DFT results

When FePt2Ni (space group P4/mmm, #123) (uniaxially strained by -2.25% along [001]) is calculated with LDA, the net magnetic moment μ is 1.1 μ_B/atom. We ran BLYP on K3In2Br5 (space group I4/mmm, #139) and found that its directionally averaged hole effective mass (harmonic mean) is 0.528 m_e, its shear modulus (VRH average) is 7.92 GPa, its VRH Young's modulus is 20.56 GPa, its stiffness matrix element C11 is 27.01 GPa and its stiffness matrix element C12 is 15.46 GPa. When Ca3N2 (cubic, Ia-3) is measured, the density is 2.63 g/cm³ (X-ray). When Ca3N2 (space group P6_3/mmc, #194) is calculated with r2SCAN, the D_calc is 2.598 g cm⁻³, the mean nearest-neighbor separation is 2.373 Å, the a-axis lattice constant is 3.984 Å, the c is 13.79 Å and the Ca-site bond distance averaged over the first neighbor shell is 2.444 Å. When CdNiC2O6 (space group R-3, #148) is calculated with SevenNet-0 (machine-learned potential), the softest optical mode frequency at q = 0 (negative if unstable) is 119.6 cm⁻¹.